Simulation summary

- 2×1-reconstructed (100) face of silicon with one hydrogen atom chemisorbed on every dimer atom, band of the antisymmetric deformation of CH3 bonded to C (mixed with the scissor of CH2 bonded to C and N; 15 modes per cell) at the reacting site after the step Si-H* + Hf(NEt2)4 → Si-Hf(NEt2)3* + HNEt2, 1.2 nm² cell: PBEsol (remark: the product may have lower forms) intensity-weighted harmonic frequency ΣI_iω_i/ΣI_i 1403 cm⁻¹
- zincblende ZnS, S on the Zn site (S_Zn), charge +2, Cs symmetry, further mode above the host's phonon bands: the 7th highest of 7 calculated, largest on an S with 4 Zn as neighbours: r2SCAN (remark: the structure may be metastable in r2SCAN; the ground state's spin is unsure; the defect has a further local mode, which wasn't calculated) harmonic frequency 361 cm⁻¹
- β-Ga2O3, Li at an interstitial site (Li_i), charge +1, Cs symmetry, local vibrational mode: the only one, mainly a stretch of O-Li: HSE06 at r²SCAN's lattice (remark: its lab check passed, but had no case like this) harmonic frequency 859 cm⁻¹
- bare MgO(100), band of the antisymmetric deformation of CH3 bonded to Mg and Si (mixed with the antisymmetric deformation of CH3 bonded to N; antisymmetric deformation of CH3 bonded to Si; 3 modes per cell) at the reacting site after the step SiMe3(NMe2) → SiMe3* + NMe2*, 1.4 nm² cell: rev-vdW-DF2 (remark: such values missed their lab check in r2SCAN+rVV10; the product may have lower forms) intensity-weighted harmonic frequency ΣI_iω_i/ΣI_i 1406 cm⁻¹
- ZB GaAs, Li at an interstitial site (Li_i), charge +1, Td symmetry, local vibrational mode: the only one, 3-fold degenerate: PBEsol at r²SCAN's lattice vibrational wavenumber in the harmonic approximation using a cell with 64 sites and a single k point 381 cm⁻¹
- alpha-Al2O3 (R-3c, No. 167), complex formed by a substitutional Si impurity at the Al site and a native O interstitial (Si_Al–O_i), charge -1, C1 symmetry, local vibrational mode: the 2nd highest of 2, mostly of atoms other than the defect's Si and O: PBEsol at r²SCAN's lattice (remark: its lab check passed, but had no case like this) vibrational wavenumber in the harmonic approximation using a cell with 80 sites and a single k point 943 cm⁻¹
- α-cristobalite SiO2(101) with a single-silanol density of 4.9 nm⁻², band of the O-H stretch of weakly hydrogen-bonded OH bonded to Si (one mode per cell) at the reacting site before the step O-MoCl4* + N2H4 → O-MoCl3(NHNH2)* + HCl (earlier: MoCl5 binds at O-H and loses Cl as HCl), 1.6 nm² cell: rev-vdW-DF2 (remark: such values missed their lab check in r2SCAN+rVV10) harmonic vibrational frequency 3529 cm⁻¹
- hexagonal La2O3, complex formed by H at an interstitial site and a native O interstitial (H_i–O_i), charge -1, at a 6-fold site of O, C2h symmetry, local vibrational mode: the 4th highest of 5: r2SCAN (remark: its lab check passed, but had no case like this; the structure may be metastable in r2SCAN) harmonic frequency 777 cm⁻¹, harmonic vibrational frequency with ¹⁸O substituted for ¹⁶O at the defect O atom 755 cm⁻¹, ¹⁸O-labelled mode wavenumber in the harmonic approximation (label replacing one ¹⁶O at 1.17 Å from the H of the defect) 755 cm⁻¹
- wurtzite GaN (P63mc), Fe on Ga's site next to P on N's site, charge 0, C3v symmetry, local vibrational mode: the 2nd highest of 2, mainly a stretch of Fe-P, in a phonon gap: PBEsol at r²SCAN's lattice (remark: its lab check passed, but had no case like this) harmonic frequency 428 cm⁻¹
- 3C-SiC, complex formed by a substitutional B impurity at the C site and a substitutional B impurity at the Si site (B_C–B_Si), 3C polytype, charge 0, C3v symmetry, local vibrational mode: the only one, mostly of atoms other than the defect's B and B, 2-fold degenerate, in a phonon gap: HSE06 at r²SCAN's lattice (remark: its lab check passed, but had no case like this) harmonic frequency 675 cm⁻¹
- clean Ru(0001), band of the skeletal bend at CH bonded to two C, Pt and Ru (mixed with the bend of CH bonded to two C, Pt and Ru; the higher in wavenumber of 2 such; one mode per cell) at the reacting site after the step Pt(MeCp)Me3 → C9H15Pt* + H* (Pt(MeCp)Me3 dissociates at a C-H bond of the ring's methyl), 1.0 nm² cell: rev-vdW-DF2 (remark: such values missed their lab check in r2SCAN+rVV10; the product may have lower forms) harmonic vibrational frequency 862 cm⁻¹
- diamond-cubic Ge, complex formed by B on a lattice site and Si on a lattice site (B_Ge–Si_Ge), at the measured lattice, charge -1, C3v symmetry, local vibrational mode: the highest of 4, mainly a stretch of Si-B: PBEsol vibrational wavenumber in the harmonic approximation using a cell with 64 sites and a single k point 592 cm⁻¹